DFT results

Formula & Functional & Remark & Binding energy to the surface (negative if bound) [eV] & E$_{form}$ (ref. Al(s), HCl(g), H$_{2}$(g)) [eV] \\
\hline
AlCl on Ni(111) & RPBE//rev-vdW-DF2 & the same calculation in rev-vdW-DF2 missed its lab check & -2.49 & -2.16 \\